Computed values

r2SCAN meta-GGA gives lanthanum-doped Al0.67Sc0.33N, rocksalt phase, doping level 8.33% of cation sites (unstressed, disorder represented by a single Al28Sc16La4N48 quasirandom cell) (remark: not checked against measurements) an a of 4.410 Å.